Computed values

r2SCAN meta-GGA run on Si: the Si(001) surface with 6 O added, structure 3bacde finished: energy referenced to the starting point = -8.34 eV